Computed values

crystal	symmetry	system	functional	remark	total magnetic moment per atom [Bohr magnetons per atom]	observed
Bi₂MnAlO₆	P4/mmm	at 8 GPa	HSE	doubtful	0.39	-
Li3CrB2O6	P21/c	-	PBE+U	-	0.25	-
LiBa₅V₄O₁₅	P1	-	PBE+U	-	0.04	-
RuMnO₄	Pmmm	-	GGA-PBEsol	-	0.01	-
FeCo₃Ni	R3m	-	GGA-PBEsol	-	1.56	-
K₂AgCoF₆	Fm3̄m	+1% biaxial strain in the (001) plane	GGA-PBE	doubtful: the cells may differ in a second way, such as a distortion that only some of them made, so their differences needn't come from the stated change	0.31	-
Sr₃Mg₃FeBi₄	P6₃mc	-	GGA-PBE	-	0.21	-
MnNi2Au	Pmm2	-	LDA	-	1.16	-
MnAs	Pnma	-1% biaxial strain in the (001) plane	LDA	-	0.84	unstrained MnAs (NiAs type, P63/mmc): saturation moment per atom = 1.7 μB
MnBr₂	C2/m	+1.5% shear strain between [010] and [001]	rev-vdW-DF2	-	0.00	-
Ca₅Ni₂Sb₆	Pbam	-	GGA-PBE	-	0.00	-
AgCrSeTe	R3m	+1.5% biaxial strain in the (0001) plane	GGA-PBEsol	-	0.75	-